When wurtzite CdS in #186 (uniaxially strained by +3% along [0001]) is calculated with DFT-r2SCAN, the energy relative to the unstrained cell is 4.412 meV/atom and the uniaxial stress, positive in tension is 2.029 GPa. When GaAl2As3 in #156 (+0.8% (11-20) biaxial strain) is calculated with PET-OMat-S (machine-learned potential), the energy relative to the unstrained cell is 1.293 meV/atom and the mean in-plane stress, positive in tension is 1.092 GPa. When TiMnRhGe in #216 ((001) plane strained biaxially by +1.6%, remaining dimensions unchanged) is calculated with DFT-PBEsol, the energy relative to the unstrained cell is 9.764 meV/atom and the mean in-plane stress, positive in tension is 7.804 GPa. When CuAlTe2 in #122 (-1.6% (001) biaxial strain) is calculated with DFT-r2SCAN, the energy relative to the unstrained cell is 3.348 meV/atom and the mean in-plane stress, positive in tension is -1.238 GPa.